DFT results

Compound & Space group & Case & Theory & Result \\
\hline
TaNi₃ & P6₃/mmc, no. 194 & - & SevenNet-0 (machine-learned potential) & elastic stiffness c44 27.01 GPa; Voigt-Reuss-Hill Poisson ratio ν_VRH 0.423; polycrystalline longitudinal sound velocity 4.804 km s⁻¹; transverse wave speed cT in a polycrystalline solid 1.752 km s⁻¹; Debye temperature from elastic constants 256.9 K \\
Mo4Al & I4/m & - & GGA-PBEsol & formation enthalpy -0.11 eV per atom \\
Mg₂CdZnS₄ & P3m1, no. 156 & biaxially strained by -1.2% in the (0001) plane & DFT-LDA & harmonic mean of the directional hole effective masses 0.594 m_e \\
Rh₂CoAl₃ & Cmmm, no. 65 & - & SevenNet-0 (machine-learned potential) & shear modulus (VRH average) 40.84 GPa; Hill-averaged Young's modulus 113.6 GPa; Voigt-Reuss-Hill Poisson ratio ν_VRH 0.391; polycrystalline longitudinal sound velocity 5.567 km s⁻¹; transverse wave speed cT in a polycrystalline solid 2.357 km s⁻¹; Debye temperature from elastic constants 337.3 K \\